[r2SCAN+rVV10 shifted to the HSE06 gap] CuRbPS₄ in I4/mcm: refractive index n (λ → ∞) = 2.18, ion-clamped dielectric constant = 4.77, n(589 nm) = 1.74, optical anisotropy Δn in the long-wavelength limit = 0.434, birefringence value (Δn) at λ = 589 nm = 0.541, direct absorption onset at α = 1 μm⁻¹ = 1.97 eV